Ga1 Pt1 Si1 (100) (P4/nmm) (thickness t = 10.3 Å) was studied in MVS (remark: doubtful), where its density of states within about 0.2 eV of the Fermi energy equals 0.370 states/eV per atom. Within HSE06, Au1 In1 Sr1 (010) (Pnma) (thickness t = 4.7 Å) is found to have a density of states within about 0.2 eV of the Fermi energy of 0.501 states/eV per atom. Within r2SCAN, F6 Li2 Nb1 (10-10) (P-31m) (thickness t = 4.3 Å) is found to have a density of states within about 0.2 eV of the Fermi energy of 1.385 states/eV per atom. In2 Te1 (001) (C2/m) (thickness t = 6.2 Å) was studied in PBEsol (remark: doubtful), where its density of states within about 0.2 eV of the Fermi energy equals 0.380 states/eV per atom. Within PBEsol, C1 Cr1 Ti1 (R3m) is found to have a density of states within about 0.2 eV of the Fermi energy of 0.856 states/eV per atom, an average vF of 2.344 10⁵ m/s, a C11 of 343.8 GPa, a C12 of 101.0 GPa, a C13 of 152.0 GPa and a C33 of 283.4 GPa. Ga2 In2 Mg1 (100) (P4/mbm) (thickness t = 7.2 Å) was studied in WC (remark: doubtful), where its density of states within about 0.2 eV of the Fermi energy equals 0.386 states/eV per atom. Mn1 Mo1 Ta2 (110) (P4/mmm) (thickness t = 8.8 Å) was studied in PBEsol (remark: doubtful), where its density of states within about 0.2 eV of the Fermi energy equals 0.863 states/eV per atom. Within HSE06+D3(BJ), a sheet of Ir1 S4 Sn1 (P2/m) (1-layer slab) is found to have a density of states within about 0.2 eV of the Fermi energy of 0.709 states/eV per atom.